amorphous Al2O3 with 7.2 OH per nm², surface O atom (bonded to H and Al, and to Mg of the adsorbate; 0.2 Å below the adsorbate-free surface's top heavy atom) beside adsorbed MgCp2 (with a ligand detached from its metal), coverage 0.90 per nm² by r2SCAN+rVV10 (remark: one small patch, and a learned potential made the glass; the surface is metastable, as it has a lower form; partly dissociated, with a bond stretched by over 18%; a bond of the surface opens) => O–H bond length 0.96 Å, O–Al bond length 1.74 Å, distance from surface O to the bonded Mg atom of the adsorbate 2.03 Å